| formula | symmetry | system | method | remark | result |
|---|---|---|---|---|---|
| the reaction CCCHCO* → CHCO* + C2* on W(110) | - | - | harmonic transition-state theory on RPBE//rev-vdW-DF2 | - | log10 of the forward rate coefficient in s⁻¹ at 200 °C 5.3; log10 of the forward rate coefficient in s⁻¹ at 300 °C 6.7; log10 of the forward rate coefficient in s⁻¹ at 400 °C 7.7; log10 of the reverse rate constant in s⁻¹ at 300 °C, per site at unit coverages -2.3 |
| a-HfO2 with an OH site density of 6.7 sites/nm² | - | reaction O-H* + Hf(NEtMe)4 → O-Hf(NEtMe)3* + HNEtMe (Hf(NEtMe)4 = tetrakis(ethylmethylamido)hafnium) at a full inhibitor layer of bis(dimethylamino)dimethylsilane (bound by SiMe2(NMe2)2 + H* → SiC4H12N* + C2H7N; 1.7 per nm²), less one molecule per cell,, 1.19 nm² cell, gas at 10 Pa | transition-state theory on ωB97M-V//r²SCAN+rVV10 | not checked against measurements; crowded by its periodic images; one patch of a glass that a learned potential made; other bonds change too; with estimated vibrations | log10 of the net rate per site in s⁻¹ at 150 °C, ignoring competing reactions 4.1; log10 of the net rate per site in s⁻¹ at 250 °C, ignoring competing reactions 4.1; log10 of the net rate per site in s⁻¹ at 350 °C, ignoring competing reactions 4.0 |
| the gas-phase dissociative electron attachment e⁻ + CuF(OH) → CuF⁻ + OH | - | - | B2GP-PLYP-D3(BJ)//ωB97X-D3(BJ) | not checked against measurements; the double hybrid and the other functionals disagree | minimum energy thermochemically required for the reaction at 0 K 0.95 eV |
| gaseous NbMe3 | - | name: trimethylniobium | PBE0-D3(BJ)//ωB97X-D3(BJ) | not checked against measurements | vertical ionisation energy (VIE) 6.93 eV; ionization energy (adiabatic) 6.36 eV; vertical electron affinity 0.47 eV; adiabatic EA 0.72 eV; anion vertical electron detachment energy (VEDE) 0.96 eV |
| beta-Si3N4 | P63/m | interstitial Au, charge -2, spin 1/2, about Cs symmetry, nucleus: Si with 4 N at 1.78 to 1.89 Å and 1 Si at 2.47 Å, with the most spin, mean of 2 alike | r²SCAN on HSE06 geometries | this charge is never the stable one | net unpaired spin inside the atomic Voronoi polyhedron 0.227 electrons |
| Au diffusion along the Σ5 (210)[001] symmetric tilt grain boundary in fcc Cu | - | - | DFT-PBEsol | the same calculation in r2SCAN missed its lab check | E_seg relative to the most stable bulk Cu site (negative = bound) -0.58 eV |
| gaseous Y(iPr-fmd) | - | name: (N,N'-diisopropylformamidinato)yttrium | ωB97M-V//ωB97X-D3(BJ) | - | Y 5s character of the vertically ionized orbital 77 %; Y 4d character of the vertically ionized orbital 10 %; proportion of the orbital vacated on vertical ionisation lying outside the occupied shells of the free atoms 8 %; root-mean-square radius of the orbital emptied on vertical ionisation 2.3 angstrom |
| F adatom on mixed NH2/NH3-terminated AlN(0001), 3:1 NH2:NH3 on the top Al atoms | - | coverage 1.00 per nm² | RPBE-D3//r²SCAN+rVV10 | not checked against measurements; the slab has an unscreened polarization field | adsorption energy, negative when adsorption is favourable -2.36 eV; adsorption energy relative to ½ F2 -1.38 eV |
| a-InZnO (In:Zn = 2:1) | - | O atom (bonded to 4 In at 2.14 to 2.25 Å), defect-free, quenched sample 2 | HSE06 on r²SCAN geometries | such values missed their lab check; a learned potential made the glass | C_Q(¹⁷O) -1.95 MHz |
| w-AlN:(Ti,C) with Ti substituting 2.08% of cations and C substituting 2.08% of anions | - | stress-free, one quasi-random Al47TiCN47 cell | DFT-PBEsol | the same calculation in HSE06 missed its lab check | calculated Eg (counting any defect levels) 3.49 eV |
| an extra Ga atom in organosilicate glass (SiCOH) with CH2 as a quarter of its bridges | - | charge 0, mean over cells' lowest sites | PBEsol on r²SCAN geometries | not checked against measurements; the glass is a bond-switching model | incorporation energy with respect to bulk Ga 2.65 eV; E_sol vs. isolated Ga atom -0.41 eV |
| one Au adatom on free-standing 1L 1H-MoS2 with one substitutional Re (Re_Mo) | - | - | HSE06+rVV10 on r²SCAN+rVV10 geometries | not checked against measurements | through-plane migration barrier across the sheet from the landing site 4.72 eV |
| HfZrO4 | Pc | interstitial H, an ordered alloy, in its lowest form at each charge | DD-r²SCAN | not checked against measurements | lowest principal elastic dipole moment at charge +1 and EF = Ev (positive sign: defect expands the lattice) -2.1 eV; intermediate principal double-force moment of the defect (elastic dipole, positive = expansive), charge +1, Fermi level at the top of the valence band 3.1 eV; highest elastic dipole principal value for the defect with charge +1, Fermi level at the top of the valence band (expansion positive) 5.5 eV |
| Int2 (SiF3-OSiH3 + H2SO4, Si–O cleavage, SiO2 cluster model, aq.) | - | 3 further explicit waters, etchant at 1 mol/L, its parts already together, associative path; at this point: adduct | B3LYP-D4/C-PCM | - | interatomic distance r(Si-O) for the bond to the departing group 1.871 angstrom |
| bare Ir(111) | - | surface Ir atom (bonded to 9 Ir, and to C and Mo of the adsorbate; 0.2 Å above the adsorbate-free surface's top heavy atom; one of 2 alike) beside intact adsorbed Mo(CO)6, coverage 0.98 per nm² | r²SCAN+rVV10 | at best metastable, as a reacted form is lower | minimum Ir–Ir bond length 2.70 angstrom; longest Ir–Ir bond length 2.88 angstrom; substrate–adsorbate bond distance d(Ir–C) 1.93 angstrom; substrate–adsorbate bond distance d(Ir–Mo) 2.83 angstrom |
| hydroxylated α-cristobalite SiO2(101) (single silanols, 4.9 OH/nm²) | - | Cl atom (bonded to V; accepting an H bond from O; one of 3 alike) of intact adsorbed VOCl3, coverage 0.61 per nm² | r²SCAN ΔSCF on r²SCAN+rVV10 geometries | its lab check passed, but had no case like this | Cl 2p3/2 core-level binding energy (CLBE, from the surface's pre-adsorption vacuum level, aligned to one measured peak) 204.95 eV |
| interstitial O in amorphous In-Ga oxide (In:Ga = 3:1) | - | at a site where it rests at charge 0 as a peroxide ion, with O bonded to Ga at 1.96 Å, In at 2.20 Å, and O bonded to Ga at 1.88 Å, In at 2.56 Å | HISS | a learned potential made the glass; not checked against measurements, and a related check on crystals missed; one site in one model | (0/2−) thermodynamic transition level below the conduction band edge 1.17 eV; (0/2−) thermodynamic transition level above the valence band edge 2.08 eV |
| a-InZnO (In:Zn = 1:1) | - | H atom (of a hydroxyl; nearest O at 1.010 and 1.59 Å; its O has Zn at 1.99 Å (which has 4 O), In at 2.19 Å (4 O), In at 2.35 Å (6 O)) at an O vacancy holding two H (charge +2; as one H on metal and a hydroxyl; the missing O was bonded to 2 In and 1 Zn; nearest metals Zn at 1.9 Å, In at 2.0 Å, In at 2.3 Å, In at 3.2 Å and In at 3.4 Å) | DFT-r2SCAN | such values missed their lab check, which had only other elements; a learned potential made the glass | ²H quadrupole coupling constant C_Q 0.166 MHz; quadrupolar asymmetry parameter ηQ 0.05 |
| hole-induced peroxide defect (self-trapped holes, net charge +2) in amorphous In-Ga-Zn oxide of atomic ratio In:Ga:Zn = 4:2:3 | - | on atoms within a few Å of an O site at the top of the valence band, originally bonded to Zn at 1.91 Å, In at 2.11 Å, In at 2.12 Å, Fermi level at the conduction band minimum, against the perfect film | DD-PBE0 | a learned potential made the glass; not checked against measurements, and a related check on crystals missed; one site in one model | formation energy at charge +2 3.74 eV |
| gas-phase reaction Zn(C2H5)2 + HI → Zn(C2H5)I + C2H6 | - | - | PW6B95-D3(BJ)//ωB97X-D3(BJ) | - | ΔH_rxn at 298 K -194.4 kJ mol⁻¹ |
| the reaction Ni(iPr-dad)2* → Ni(CH3CH(CH3)NCHCHNC(CH3)CH3)(iPr-dad)* + H* on Al/Ni-terminated NiAl(110) precovered with 12.2 Al per nm² | - | 1.64 nm² cell, iPr-dad: 1,4-diisopropyl-1,4-diazabutadiene | harmonic transition-state theory on RPBE//rev-vdW-DF2 | may be too fast, as any rise to the separated fragments isn't counted; the reactant is unbound in this method, so this means little | log10 of the forward rate coefficient in s⁻¹ at 200 °C 4.4; log10 of the forward rate coefficient in s⁻¹ at 300 °C 5.8; log10 of the forward rate coefficient in s⁻¹ at 400 °C 6.8 |
| F-atom loss on electron ionization of gaseous Si(SiH3)F3 (products: Si(SiH3)F2⁺ + F + 2 e⁻) | - | - | r²SCAN-D4//ωB97X-D3(BJ) | not checked against measurements | minimum energy thermochemically required for the reaction at 0 K 14.31 eV |
| TiAl3 | I4/mmm | Fe impurity, rich limits set by the pure elements or spontaneous vacancies, ignoring other compounds | RPBE on r²SCAN geometries | the same calculation in r2SCAN missed its lab check; this route is in doubt | equilibrium activation energy for diffusion by the Al vacancy mechanism, relative to its most stable site (Ti-rich limit) 2.48 eV; equilibrium activation energy Q for diffusion via Al vacancies in the Al-rich limit, measured from its lowest-energy site 4.42 eV |
| Li2AgIn | F-43m | (110) top surface, current along [1-10], single crystal with fully diffuse surfaces | r²SCAN + a Boltzmann size-effect model | not checked against measurements; its bulk resistivity comes from a calculation that missed its lab check | 295 K resistivity of a 5 nm-thick film 14.9 micro-ohm cm; 295 K resistivity of a 10 nm-thick film 11.7 micro-ohm cm; 295 K resistivity of a 20 nm-thick film 9.77 micro-ohm cm |
| gas-phase DEA reaction e⁻ + ZrH → Zr⁻ + H | - | - | PBE0-D3(BJ)//ωB97X-D3(BJ) | not checked against measurements; a ground state's spin is unsure; an atom's spin-orbit lowering may be too small | minimum energy thermochemically required for the reaction at 0 K 2.21 eV |
| pristine Mo(110) | - | octylphosphonic acid adsorbed, 1.54 nm² cell, gas at 10 Pa | transition-state theory on r²SCAN+rVV10 | crowded by its periodic images | log10 of the equilibrium fractional coverage of the molecular (non-dissociated) precursor state at 250 °C, ignoring its reactions 0.0 |
| amorphous InGaZnO4 of low density (4.75 g/cm³) | - | In atom (bonded to 4 O; 3.86 Å from the defect) at an O vacancy (charge 0; the missing O was bonded to 3 In; nearest metals In at 1.8 Å, In at 1.9 Å, In at 2.3 Å, Ga at 3.2 Å and Zn at 3.6 Å) | DFT-r2SCAN | such values missed their lab check, which had only other elements; a learned potential made the glass | ¹¹⁵In quadrupolar coupling constant C_Q -115 MHz; quadrupolar asymmetry parameter ηQ 0.71 |
| WC | P-6m2 | free-standing 1.26 nm thick (10-10) film, 10 atomic layers, unlike faces with the top one C-terminated | DFT-r2SCAN | magnetic here, unlike the bulk, perhaps spuriously; functionals differ widely on its moments; another spin state competes | density of states at the Fermi level 0.284 states/(eV atom) |
| thermal ALD of Ru on Ru(0001) using Ru(acac)2(CO)2 and O3 | - | doses: 10 Pa for 2 s then 100 Pa for 10 s, with 5 s purges, acac: acetylacetonate | a mean-field microkinetic model on rev-vdW-DF2 (worse than guessing on published processes) | this model missed its lab check; the model has no sink for the precursor's carbon, so any that stays limits growth; self-limited growth | net areal density of Ru atoms added per cycle at 100 °C 1.3 atoms/nm²; net areal density of Ru atoms added per cycle at 200 °C 2.0 atoms/nm²; net areal density of Ru atoms added per cycle at 300 °C 2.4 atoms/nm²; net areal density of Ru atoms added per cycle at 400 °C 3.0 atoms/nm² |
| gaseous YH(OEt)2 | - | name: diethoxohydridoyttrium | ωB97M-V without VV10//ωB97X-D3(BJ) | not checked against measurements | rotationally averaged electronic polarisability in the static limit 15.6 Å³ |
| reaction Ir(Me-amd)(CO)2* → Ir(CH3NC(CH2)NCH3)(CO)2* + H* on Si-terminated IrSi(011) (axes b < a < c) | - | Me-amd: N,N'-dimethylacetamidinate | rev-vdW-DF2 | - | TS C···H distance (bond cleavage) 1.70 angstrom; transition-state imaginary-mode wavenumber with immobile slab atoms, sign dropped 759 cm-1; net Bader charge of the adsorbate at the transition state -1.60 e; zero-point energy contribution to the forward activation barrier -0.16 eV |
| transformation of CH3C(O)OOH plus Ge(OH)(GeH3)2(SiH3) into CH3COOH plus Ge(OH)(GeH3)2(OSiH3) under aqueous conditions | - | undissociated molecules at 1 mol/L in pure water, no explicit solvent | PBE0-D3(BJ)/SMD//B3LYP-D4 | checked against only a few measurements | change in Gibbs energy on reaction at 25 °C -422.5 kJ mol⁻¹ |